{"compound": "Sb2Te3", "space_group": "R-3m", "system": "nanosheet, 3 ML", "method": "HSE06", "E_vac − E_CBM [eV]": 4.3}
{"compound": "CoNiGe2", "space_group": "Pmc21", "system": "(010) surface, 11.7 Å film", "method": "r²SCAN", "surface energy γ [J/m²]": 2.0}
{"compound": "ScInN2", "space_group": "Pmmn", "method": "PBEsol", "cell volume per atom [Å³/atom]": 12}
{"compound": "CrCo", "space_group": "P4/mmm", "method": "PBEsol", "lattice parameter along the a axis [Å]": 2.443, "lattice parameter c [Å]": 3.492, "mass per unit volume [g/cc]": 8.841, "average nearest-neighbor distance ⟨d_NN⟩ [Å]": 2.443, "smallest interatomic separation [Å]": 2.443}